Calculations on a Cl atom (in Cl4Ta; bonded to Ta; one of 4 alike) of the adsorbed product of the step O-H* + TaCl5 → O-TaCl4* + HCl on hydroxylated (0001) slab of hexagonal La$_{2}$O$_{3}$ (OH coverage: 10.0 nm⁻²) (θ = 0.83 nm⁻²) with r2SCAN ΔSCF on r2SCAN+rVV10 geometries (remark: not checked against measurements; one of several forms of this termination; the surface is metastable, as it has a lower form; the product may have lower forms; a little less sure, as it converged slowly) yield a Cl 2p3/2 binding energy shift with respect to the mean Cl bonded to Ta in the free TaCl$_{5}$ molecule (5 atoms) of -2.26 eV and a core-hole screening (final-state) term of the Cl 2p3/2 shift relative to Cl bonded to Ta in gaseous TaCl$_{5}$, a 5-atom average of -0.80 eV.

Calculations on a Cl atom (in Cl3OW; bonded to W, and to 2 Mo of the surface) of reacted WOCl4 (split into Cl3OW (on Mo) and Cl (on Mo)) on pristine molybdenum (110) substrate (θ = 0.89 nm⁻²) with RPBE ΔSCF on r2SCAN+rVV10 geometries (remark: not checked against measurements; other products may be lower) yield a ΔBE(Cl 2p3/2) vs. Cl bonded to W in WOCl$_{4}$(g) (adsorbate-free surface work function Φ added) of -1.68 eV.